DFT results

tetragonal CoSO4 [I-4] was studied in r2SCAN+U, where its S–O nearest-neighbor distance equals 1.48 Å and its Co–O nearest-neighbor distance equals 1.96 Å.
Within r2SCAN, Pd5Pt3 [R-3m] is found to have a first-neighbor distance r(Pd–Pd) of 2.77 Å, a Pd–Pt nearest-neighbor distance of 2.77 Å and a first-neighbor distance r(Pt–Pt) of 2.77 Å.
Within r2SCAN+rVV10, monoclinic Rb3NpS4 [P2/c] is found to have a Np–S nearest-neighbor distance of 2.56 Å and a Rb–S nearest-neighbor distance of 3.15 Å.
Within r2SCAN, orthorhombic Tb2Ni3Si5 [Ibam] is found to have a Ni–Si nearest-neighbor distance of 2.28 Å and a Tb–Si nearest-neighbor distance of 2.86 Å.
triclinic BaAg2GeTeSe3 [P1] was studied in r2SCAN+rVV10, where its Ge–Se nearest-neighbor distance equals 2.36 Å, its Ag–Se nearest-neighbor distance equals 2.57 Å, its Ge–Te nearest-neighbor distance equals 2.58 Å and its Ba–Se nearest-neighbor distance equals 3.39 Å.
HgTl2Pb2 [I4/mmm] was studied in r2SCAN, where its Hg–Tl nearest-neighbor distance equals 3.35 Å and its first-neighbor distance r(Pb–Pb) equals 3.40 Å.
trigonal NiVSbO6 [P-31c] was studied in r2SCAN+U, where its V–O nearest-neighbor distance equals 1.88 Å, its Sb–O nearest-neighbor distance equals 1.98 Å and its Ni–O nearest-neighbor distance equals 2.12 Å.
Within r2SCAN+rVV10, monoclinic Rb2LiDyCl6 [P21/c] is found to have a Li–Cl nearest-neighbor distance of 2.54 Å, a Dy–Cl nearest-neighbor distance of 2.61 Å and a Rb–Cl nearest-neighbor distance of 3.34 Å.
monoclinic NaNiMnSe3 [P21/m] was studied in r2SCAN, where its Ni–Se nearest-neighbor distance equals 2.35 Å, its Mn–Se nearest-neighbor distance equals 2.54 Å and its Na–Se nearest-neighbor distance equals 2.96 Å.
Within r2SCAN, orthorhombic NiPd6Al [Cmmm] is found to have a Pd–Al nearest-neighbor distance of 2.51 Å and a Ni–Pd nearest-neighbor distance of 2.57 Å.
Within r2SCAN, monoclinic Y6SbP2Se3 [C2/m] is found to have an Y–P nearest-neighbor distance of 2.78 Å, an Y–Se nearest-neighbor distance of 2.86 Å and an Y–Sb nearest-neighbor distance of 2.97 Å.
Within r2SCAN, Sc2VCo3 [R-3m] is found to have a V–Co nearest-neighbor distance of 2.36 Å and a Sc–Co nearest-neighbor distance of 2.70 Å.
Within r2SCAN, tetragonal Ba2Zr2O5 [P4/mmm] is found to have a Zr–O nearest-neighbor distance of 2.10 Å and a Ba–O nearest-neighbor distance of 2.93 Å.
Within r2SCAN+U, tetragonal BaMg30CoO32 [P4/mmm] is found to have a Co–O nearest-neighbor distance of 1.90 Å, a Mg–O nearest-neighbor distance of 1.90 Å and a Ba–O nearest-neighbor distance of 2.37 Å.
Within r2SCAN, rhombohedral YScMg2Ag4 [R-3m] is found to have a Sc–Ag nearest-neighbor distance of 2.85 Å, a Mg–Ag nearest-neighbor distance of 2.87 Å and an Y–Ag nearest-neighbor distance of 3.00 Å.
tetragonal Ba2InGe2 [P4/mbm] was studied in r2SCAN, where its first-neighbor distance r(Ge–Ge) equals 2.54 Å, its In–Ge nearest-neighbor distance equals 3.11 Å and its Ba–Ge nearest-neighbor distance equals 3.44 Å.
Within r2SCAN, hexagonal Ag5In [P-62m] is found to have a first-neighbor distance r(Ag–Ag) of 2.92 Å and an Ag–In nearest-neighbor distance of 2.93 Å.
Within r2SCAN, Sr2Ag2F7 [C2/m] is found to have an Ag–F nearest-neighbor distance of 2.09 Å and a Sr–F nearest-neighbor distance of 2.37 Å.
Within r2SCAN, orthorhombic La3Mg2Co [Cmmm] is found to have a La–Co nearest-neighbor distance of 2.70 Å and a first-neighbor distance r(Mg–Mg) of 3.15 Å.
trigonal RbCuGa2Cl8 [P-3] was studied in r2SCAN+rVV10, where its Ga–Cl nearest-neighbor distance equals 2.19 Å, its Cu–Cl nearest-neighbor distance equals 2.51 Å and its Rb–Cl nearest-neighbor distance equals 3.56 Å.
Within r2SCAN, SrRuAgP [P4/nmm] is found to have a Ru–P nearest-neighbor distance of 2.32 Å, a first-neighbor distance r(Ag–Ag) of 2.83 Å and a Sr–P nearest-neighbor distance of 3.22 Å.
Within r2SCAN, HfNiSi2 [Immm] is found to have a first-neighbor distance r(Si–Si) of 2.30 Å, a Ni–Si nearest-neighbor distance of 2.32 Å and a Hf–Si nearest-neighbor distance of 2.65 Å.
Within r2SCAN+U, tetragonal Mg6NiMnO8 [P4/mmm] is found to have a Mg–O nearest-neighbor distance of 2.05 Å, a Mn–O nearest-neighbor distance of 2.12 Å and a Ni–O nearest-neighbor distance of 2.12 Å.
orthorhombic K5AsS4F2 [Amm2] was studied in r2SCAN+rVV10, where its As–S nearest-neighbor distance equals 2.17 Å and its K–F nearest-neighbor distance equals 2.51 Å.